| formula | symmetry | system | method | remark | result |
|---|---|---|---|---|---|
| gas-phase dissociative ionization e⁻ + Si(OMe)3(dmae) → Si(OMe)3 + dmae⁺ (rearranged) + 2 e⁻ | - | dmae: 2-dimethylaminoethoxo | r2SCAN-D4//ωB97X-D3(BJ) | not checked against measurements | thermochemical threshold energy at 0 K 9.85 eV |
| bixbyite In2O3 | - | pair made of H in an interstitial position and N substituting for O, total magnetic moment 0 μB for q = +2 and 1 μB for q = +1, metastable configuration at q = +2 | HISS | one charge is never the lowest (negative U); this method missed its lab check | transition level above valence band (+2/+1) 1.53 eV; transition level below conduction band (+2/+1) 2.02 eV |
| bare α-Al2O3(0001) | - | ordered monolayer of the phosphonic acid C6H2F5O3P (R-PO(OH)2 → RPO3H* + H*, R = pentafluorophenyl, H* on a surface anion), 2.04 molecules per nm², 2 per cell | optB88-vdW on rev-vdW-DF2 geometries | not checked against measurements; protons moved, so the layer isn't quite the equation's product; includes a rearrangement of the surface | reaction energy per molecule (from the uncoated surface and the gas, negative if favourable) -4.76 eV |
| α-quartz SiO2(0001) with 9.7 geminal silanols per nm² | - | band of the Si-O stretch of OH bonded to Si (mixed with the antisymmetric Si-O stretch of OH bonded to Si; the higher in wavenumber of 2 such; 3 modes per cell) at the reacting site after the step O-H* + HfCl4 → O-HfCl3* + HCl, 1.4 nm² cell | PBEsol | not checked against measurements; the product may have lower forms | infrared intensity (per cell, field normal to the surface) 46 km/mol |
| amorphous indium gallium zinc oxide with an atomic ratio of In:Ga:Zn = 2:3:1 | - | Ga atom (bonded to 4 O; to 5 O without the defect; 3.93 Å from the defect) at interstitial H (charge -1; as a hydroxyl; nearest metals In at 2.6 Å, In at 2.7 Å, In at 2.7 Å, In at 2.8 Å and In at 2.9 Å) | r2SCAN | such values missed their lab check; a learned potential made the glass; it may ionize in a larger cell; metals trap two of the electrons, and in HSE06 such forms are almost never as stable as charge +1; includes a lasting rearrangement of the glass | quadrupole coupling C_Q of ⁷¹Ga 25.5 MHz; field-gradient asymmetry η 0.35 |
| the reaction CH3C(O)CHC(CH2)O* → CH2C(O)CHC(CH2)O* + H* on Sc/Si-terminated ScSi(010) (axes c < a < b) | - | - | rev-vdW-DF2 | - | C-H distance in the transition state (breaking bond) 1.70 Å; magnitude of the transition state's imaginary frequency (rigid slab) 924 cm-1; net Bader charge on the adsorbate in the transition state -2.08 e; zero-point correction to the forward barrier -0.19 eV |
| diamond-cubic Ge | Fd-3m | pair made of C at a substitutional site and As at a substitutional site, net spin moment: 0 μB for charge +1, 1 μB for charge 0 | HISS | a lower electronic state was found; the pair isn't bound at some charges; one vibration describes it poorly; from an extrapolated curve; such barriers missed their lab check, and real ones can be far lower | classical capture barrier from the configuration-coordinate curves (electron capture at charge +1) 0.00 eV; Marcus capture barrier (electron capture at charge +1) 0.00 eV; Marcus capture barrier (hole capture at charge 0) 0.04 eV |
| CF4 on an otherwise clean Ti(0001) surface | - | undissociated, 0.84 molecules/nm² | r2SCAN+rVV10 | the program warned about an electronic state; the slab's magnetism is unchecked; the slab's magnetism is probably much exaggerated | shortest nonbonded distance from adsorbate F to surface Ti 3.57 Å; largest change in C-F bond length on adsorption 0.002 Å |
| monoclinic ZrO2 | P21/c | C on O's site next to Hf on Zr's site, charge +3, spin 1/2, on the O site with 3 Zr at a mean 2.09 Å, about C1 symmetry, nucleus: Zr with 6 O at 2.06 to 2.21 Å and 1 C at 2.33 Å, 2.33 Å from the atom with the most spin | HSE06 | - | net f spin on the atom (in its PAW sphere) 0.002 electrons |
| Be-for-Ta substitution in amorphous Ru37Ta37N26 | - | site-averaged | RPBE on r2SCAN geometries | not checked against measurements; a learned potential made the glass; only 1 site gave a value; sites were chosen for an easy hop of the host's atom | barrier to hop into a neighbouring Ta vacancy 0.12 eV |
| a single Cr adatom on bare TiC(100) | - | - | rev-vdW-DF2 | the same calculation in r2SCAN+rVV10 missed its lab check on barriers | hopping diffusion barrier in the easiest direction 0.144 eV |
| reaction MoCl5* + SiI3* → MoCl4* + SiClI3* on Mo/Si-terminated tetragonal MoSi2(110) | - | - | optB88-vdW//rev-vdW-DF2 | this method puts whole depositions too far uphill | reaction energy (each species adsorbed separately) -0.06 eV |
| zinc-blende BP | F-43m | F on P's site, charge -1, 1 unpaired electron, F relaxed off the site, no free-carrier scattering | r2SCAN + T-matrix and Boltzmann transport | this method missed its lab check on dopants that give free carriers; leaves out scattering by the defect's spin or reorientation | threshold defect concentration (lowering the lattice thermal conductivity at 300 K by 10%) 1.9e+18 cm⁻³; threshold defect concentration (lowering the lattice thermal conductivity at 300 K by 50%) 3.4e+19 cm⁻³ |
| amorphous indium gallium zinc oxide with an atomic ratio of In:Ga:Zn = 1:1:2 | - | O atom (bonded to 2 Ga and 1 Zn at 1.85 to 2.06 Å), undefected host, quenched structure no. 7 | r2SCAN | such values missed their lab check; a learned potential made the glass | quadrupole coupling C_Q of ¹⁷O 4.39 MHz; field-gradient asymmetry η 0.72 |
| formation of Ir(SiClF2)Cl2 from IrCl3 and SiF2 via gas-phase insertion | - | - | CCSD(T)//ωB97X-D3(BJ) | the same calculation in ωB97M-V missed its lab check on transition metals' reaction enthalpies; a large T1 diagnostic; strong spin-orbit coupling is left out | reaction enthalpy at 298 K -314.3 kJ/mol |
| hydroxylated bixbyite Y2O3(111), with 3.1 bridging OH per nm² | - | C atom (in C2H6Al; bonded to 3 H and Al; C-Al 1.99 Å) of the adsorbed product of the step O-H* + AlMe3 → O-AlMe2* + CH4, coverage 0.52 per nm² | r2SCAN on r2SCAN+rVV10 geometries | the product may have lower forms | Bader charge of C (ground state) -0.67 e; Bader charge of C (with the core hole, counting its charge) -1.34 e; adsorbate's gain of Bader electrons with the core hole (which overstates the charge transfer) 0.10 |
| one additional C atom incorporated in an amorphous Ru72B28 matrix | - | one supercell, lowest-energy site, neighbors Ru 1.96, Ru 2.02, Ru 2.03, Ru 2.06, Ru 2.26, Ru 2.37 Å | r2SCAN | a most stable site has a host atom moved to another place, and a lower one may have been missed; a learned potential made the glass | Bader charge of C -0.73 e; rough partial volume of C 4.4 Å³; largest displacement of a host atom (one of B) 4.95 Å |
| amorphous In-Ga-Zn oxide (In:Ga:Zn = 10:1:1) | - | In atom (bonded to 5 O; 3.47 Å from the defect) at interstitial H (charge -1; as H on metal; nearest metals In at 1.7 Å, In at 2.0 Å, In at 3.1 Å, In at 3.5 Å and Ga at 3.7 Å) | r2SCAN | such values missed their lab check, which had only other elements; a learned potential made the glass; usually not the lowest form at this charge | quadrupole coupling C_Q of ¹¹⁵In 301 MHz; field-gradient asymmetry η 0.44 |
| surface reaction HCOOH* → HCOO* + H* over Rh(111) in the presence of 1.9 adsorbed acac groups per nm² | - | 1.57 nm² cell, acac: acetylacetonate | RPBE//rev-vdW-DF2 | not checked against measurements | reaction energy (each species adsorbed separately) -0.25 eV |
| amorphous InGaZnO4 | - | one Kr atom, at one cell's bottleneck, centred 1.64 Å from the nearest atom of the undisturbed glass, closest contact Kr to Zn 2.60 Å | r2SCAN+rVV10 | not checked against measurements; a learned potential made the glass; bonds of the glass change; the gas only turns or shifts at the saddle; one of the path's saddles is unconfirmed, so the barrier may be too low; a lower path may be missing | barrier to permeation (highest point of the easiest path through the glass, relative to the free gas) 4.93 eV; barrier to diffusion (highest point of the easiest path through the glass, relative to the lowest site) 3.90 eV; zero-point correction to the barrier to permeation 0.02 eV |
| ZnSnO3 in non-crystalline form | - | reaction Sn-O + H2 → Sn-H + H-O of one molecule with one Sn-O bond, at one 1.96 Å bond picked for a low transition state, with the attacked Sn bonded to 5 O, and the leaving O to 2 Zn and 1 Sn at angles of 104° and 124° to the bond, with the molecule beside it, before it reacts | r2SCAN+rVV10 | a learned potential made the glass | Bader charge of the attacked Sn 2.48 e; Bader charge of the leaving O -1.23 e; Bader charge of the molecule's attacking H -0.09 e; Bader charge of the transferred H 0.07 e |
| uncoated ZrN(100) substrate | - | ordered monolayer of the phosphonic acid C4H11O3P (R-PO(OH)2 → RPO3H* + ½ H2, R = butyl), surface density 3.82 molecules per nm², 2 in each cell | rev-vdW-DF2 | this kind of calculation missed its lab check; such tilts were far too large | mean tilt of the tails from the surface normal 62 degrees |
| CaF2(111) | - | reaction Ca* + 2 F* + 2 HNMe2(g) → Ca vacancy + Ca(NMe2)2(g) + 2 HF(g) at a top Ca atom (originally bonded to 7 F), 1.52 nm² cell | HSE06-D3(BJ)//r2SCAN+rVV10 | r2SCAN+rVV10 missed its lab check on which materials etch | overall reaction energy per atom removed 9.69 eV |
| Ta2O5 in non-crystalline form | - | one Kr atom, at one cell's bottleneck, in a ring of 6 Ta and 6 O atoms, centred 1.67 Å from the nearest atom of the undisturbed glass, closest contact Kr to O 2.55 Å | r2SCAN+rVV10 | a learned potential made the glass; bonds of the glass change; the energy may include a settling of the glass | length of the hop over the barrier 4.5 Å; largest net move of an atom of the glass in the hop over the barrier 1.6 Å; barrier of that single hop from its shallower side (at coarser settings) 2.00 eV; barrier of that single hop from its deeper side (at coarser settings) 2.93 eV |
| dimerized Si(100) slab (2×1 reconstruction, one terminal H per dimer atom) | - | band of the rock of CH3 bonded to C (the lower in wavenumber of 2 such; 2 modes per cell) at the reacting site after the step Si-H* + Hf(MeCp)2Me(OMe) → Si-Hf(MeCp)2(OMe)* + CH4, cell area 1.2 nm² | rev-vdW-DF2 | not checked against measurements; the product may have lower forms | infrared intensity (per cell, field normal to the surface) 0.4 km/mol |
| substitutional H at a top-layer Si site of the Si/Ti-terminated TiSi(210) surface | - | axes b < c < a, H sits at the side of the vacancy, whose formation is included | r2SCAN+rVV10 on rescaled rev-vdW-DF2 geometries | the same calculation in rev-vdW-DF2 missed its lab check on pure metals | substitution energy (H taken from gaseous ½ H2, Si returned to solid Si) 1.69 eV; segregation energy (from the like site 5.0 Å deep, negative if this site is favored) -0.25 eV |
| (0001)-oriented wurtzite Al0.67Sc0.33N between short-circuited titanium-terminated TiN(111) electrodes | - | 8 cation planes thick, ordered alloy with zigzag chains of the rarer cation, rock-salt TiN strained to fit the film, single domain, with Y in place of all the outermost cations at its top interface, polarized toward the top interface | r2SCAN+rVV10 | not checked against measurements | mean out-of-plane polar cation-anion offset in the bulk 0.50 Å |
| CH3O adlayer on the Al/Cu-terminated (101) surface of θ-CuAl2 | - | surface cell area 1.41 nm² | rev-vdW-DF2 | the surface itself rearranges | work function (4.3 per nm²) 3.17 eV; mean Bader charge per adsorbate (4.3 per nm²) -0.91 e; work function (5.7 per nm²) 3.21 eV; mean Bader charge per adsorbate (5.7 per nm²) -0.89 e; work function (8.5 per nm²) 2.65 eV; mean Bader charge per adsorbate (8.5 per nm²) -0.89 e |
| Ni at the Σ3 (112)[1-10] symmetric tilt grain boundary in fcc Al | - | one solute atom per 0.78 nm² | RPBE | the same calculation in r2SCAN missed its lab check; may depend on the cell's size | segregation energy from a substitutional site in bulk Al (negative if bound) (most stable site) -0.56 eV |
| pristine Pt(111) | - | ordered monolayer of the thiol C11H25NS (R-SH → RS* + ½ H2, R = 11-aminoundecyl), surface density 4.28 molecules per nm², 2 in each cell | BEEF-vdW on rev-vdW-DF2 geometries | this kind of calculation missed its lab check; such changes were mostly too negative | change in work function on coating -2.32 eV |
| bare 4H-SiC(11-20) | - | etch step CHF3(g) → CF2 (on 1 C and 1 Si) + F (on 1 Si) + H (on 1 C) (CHF3 breaking its C-F bond), 1.07 nm² surface cell | r2SCAN+rVV10 | other bonds change too | Bader charge of the reacting Si atom at the transition state 3.02 e; Bader charge of the reacting C atom at the transition state 1.55 e; Bader charge of the reacting F atom at the transition state -0.79 e |
| amorphous ternary oxide containing indium and gallium in a mole ratio of 1 to 5 | - | O atom (bonded to 3 Ga at 1.86 to 2.20 Å), undefected host, quenched structure no. 8 | r2SCAN | such values missed their lab check; a learned potential made the glass | quadrupole coupling C_Q of ¹⁷O 3.26 MHz; field-gradient asymmetry η 0.39 |